| Formula | Symmetry | System | Theory | Frequency below which heat is carried in 100 nm grains (50%) [cm-1] | Frequency below which heat is carried in 100 nm grains (90%) [cm-1] |
|---|---|---|---|---|---|
| AlNa3K6Sb4 | P6_3/mmc | T = 300 K | r2SCAN+rVV10 | 32 | 97 |